Computed values

activated complex of the gas-phase reaction in which SiH2Cl2 silylates TiBr4 to yield Ti(SiHCl2)Br3 and HBr, on the singlet potential energy surface | ωB97X-D3(BJ) | length of the Ti-Br bond being cleaved: 2.66 angstrom | Ti-Br Mayer bond order (breaking bond): 0.60 | length of the H-Si bond being cleaved: 2.07 angstrom | H-Si Mayer bond order (breaking bond): 0.10 | r_Ti–Si (forming bond): 2.63 angstrom | Mayer bond order of the incipient Ti···Si bond: 0.77
activated complex of the gas-phase reaction in which Si2H6 silylates TiBr4 to yield Ti(SiH3)Br3 and SiH3Br, on the singlet potential energy surface | ωB97X-D3(BJ) | length of the Ti-Br bond being cleaved: 2.57 angstrom | Ti-Br Mayer bond order (breaking bond): 0.66 | length of the Si-Si bond being cleaved: 2.73 angstrom | Mayer bond order for the silicon–silicon bond being cleaved: 0.35 | r_Ti–Si (forming bond): 2.52 angstrom | Mayer bond order of the incipient Ti···Si bond: 0.77
gaseous TiBr, name: titanium monobromide | ωB97X-D3(BJ) | Ti–Br distance: 2.412 angstrom